Computed values

Formula  Symmetry  Case  Functional  Remark  Result
L12 AgPt3  Pm-3m  -1.5% uniaxial strain along [001]  EAM (force field)  -  strain-induced change in total energy 1.412 meV/atom; applied uniaxial stress (σ > 0 for tension) -1.991 GPa
CdLi6Cl8  Fm-3m  -  DFT (PBEsol)  doubtful  m_h* (harmonic average over directions) 1.488 m0